Computed values

| Compound | Symmetry | Method | ΔEf [eV atom⁻¹] |
|---|---|---|---|
| MnRe3V2 | P-3m1 | r2SCAN meta-GGA | -0.25 |
| double perovskite TaInCa2O6 | - | DFT (PBE) | -2.68 |
| Ga5Rh4Ru | C2/m | r2SCAN meta-GGA | -0.69 |
| BaTeO4 | C2/c | r2SCAN meta-GGA | -1.94 |